Computed values

Task: estimate the r2SCAN+rVV10 result for Rb3CeY2Te6 [C2/m, monoclinic].
Answer: electron effective mass along the a axis 7.5 m_0, conduction-band effective mass along b 7.8 m_0 and electron effective mass perpendicular to the ab plane 30 m_0

Task: estimate the r²SCAN result for Cs2GeF4 [P2_1/m, monoclinic].
Answer: conduction-band effective mass along b 0.98 m_0, electron effective mass at 13° from the normal to the bc plane 3.0 m_0 and electron effective mass along a direction 13° from [001] 8.1 m_0

Task: estimate the r2SCAN+U result for MgFeAlO4 [P4_122, tetragonal].
Answer: conduction-band effective mass along c 4.0 m_0

Task: estimate the r2SCAN+rVV10 result for C2H6AuO2PS2 [P-1, triclinic].
Answer: conduction-band effective mass along c 0.27 m_0, conduction-band effective mass at 22° from [110] 15 m_0 and conduction-band effective mass at 15° from [1−10] 30 m_0

Task: estimate the r²SCAN result for CuRhS2 [R3m, rhombohedral].
Answer: effective mass of electrons in the (001) plane 0.50 m_0 and conduction-band effective mass along c 0.43 m_0

Q: What does r²SCAN give for CsTl2AsO4 [Imm2, orthorhombic]?
A: The conduction-band effective mass along b is 0.30 m_0, the electron effective mass along the a axis is 0.50 m_0 and the conduction-band effective mass along c is 0.85 m_0.

Q: What does r²SCAN give for CuHg2BS4 [I-4, tetragonal]?
A: The effective mass of electrons in the (001) plane is 0.11 m_0 and the conduction-band effective mass along c is 0.19 m_0.

Task: estimate the r²SCAN result for NaTlTiF6 [P312, trigonal].
Answer: conduction-band effective mass along c 17 m_0

Q: What does r2SCAN+rVV10 give for Tl4CePu3Se8 [R-3m, rhombohedral]?
A: The effective mass of electrons in the (001) plane is 6.6 m_0.

Task: estimate the r2SCAN+rVV10 result for CsInSb [C2/m, monoclinic].
Answer: conduction-band effective mass along b 0.14 m_0, electron effective mass at 6° from the normal to the bc plane 0.20 m_0 and electron effective mass along a direction 6° from [001] 0.42 m_0

Task: estimate the r2SCAN+U result for CoAs2Te2O10 [P-1, triclinic].
Answer: electron effective mass along a direction 10° from [001] 0.59 m_0, electron effective mass at 12° from the normal to the ac plane 0.92 m_0 and electron effective mass at 10° from the normal to the bc plane 2.1 m_0

Q: What does r²SCAN give for RbSc(AsO4)F [Pna2_1, orthorhombic]?
A: The conduction-band effective mass along b is 0.64 m_0, the conduction-band effective mass along c is 0.68 m_0 and the electron effective mass along the a axis is 0.75 m_0.

Q: What does r²SCAN give for Bi3ScTi3O12 [Pc]?
A: The conduction-band effective mass along c is 1.4 m_0 and the conduction-band effective mass along b is 3.2 m_0.

Task: estimate the r2SCAN+U result for (VO)2P2O7 (vanadyl pyrophosphate) [Pbcn, orthorhombic].
Answer: conduction-band effective mass along c 1.0 m_0

Q: What does r²SCAN give for CsBrO3 [R3m]?
A: The effective mass of electrons in the (001) plane is 1.1 m_0 and the conduction-band effective mass along c is 1.0 m_0.

Q: What does r2SCAN+rVV10 give for Rb2HgCdCl6 [I4/m, tetragonal]?
A: The effective mass of electrons in the (001) plane is 0.37 m_0 and the conduction-band effective mass along c is 0.33 m_0.